Compound; Space group; Functional; Remark; Result
KCs3I4; Cmmm; SevenNet-0 (machine-learned potential); -; "G_VRH 2.65 GPa; polycrystalline Young's modulus (Hill) 7.30 GPa; Poisson's ratio (Voigt–Reuss–Hill average) 0.379; longitudinal wave velocity of the polycrystalline aggregate 1.976 km s⁻¹; transverse wave speed cT in a polycrystalline solid 0.873 km s⁻¹; θD^el 76.46 K"
Ti2CSi MAX phase; -; DFT (LDA); doubtful; density of electronic states g(E) within roughly 0.2 eV on either side of the Fermi level 0.379 states/eV per atom
Pt3CuAl4; Pmmm; DFT-PBEsol; -; mean atomic volume 14.0 Å^3/atom
orthorhombic MgIrRuMnC; Pmmm, #47; DFT-PBEsol; not the ground state; minimum optical phonon frequency ω_min at the Γ point (imaginary modes negative) 106.4 cm-1
monoclinic Sr2Ge3O8; C2/m, #12; MACE-MPA-0 (machine-learned potential); -; ΔHf -2.28 eV/atom
Ti6AlGa2N3; C2/m; PET-MAD-S 1.6 (machine-learned potential); -; incompressibility 142 GPa
monoclinic C28H10F8Se4; P21/c, #14; HSE06+D3; -; mean distance d_avg of the 2 nearest atoms from the Se site 1.867 Å
tetragonal Ti2Fe2Co2AlGa; P-4m2, #115; DFT-r2SCAN; -; mean atomic volume 11.9 Å^3/atom